InLa3Te6 in Cmc2_1, orthorhombic was studied in strained cells' stresses (r2SCAN+rVV10), where its longitudinal elastic stiffness given to AMSET equals 63 GPa.
LaP2 in Cc, monoclinic was studied in strained cells' stresses (r2SCAN), where its longitudinal elastic stiffness given to AMSET equals 128 GPa.